HSE06 gives VTaCN (P31m) a density of states within about 0.4 eV of the Fermi level of 0.295 states/eV per atom. mTASK gives AgZnAsSe4 (I-4) (remark: doubtful) a mean electron mass of 0.52 m_e. r2SCAN predicts that CaInVF6 (P312) (remark: without LO-TO splitting) has a top optical phonon of 500 cm-1. PBEsol gives MgCd3Te3Se (R3m) (remark: without LO-TO splitting) a top optical phonon of 266 cm-1.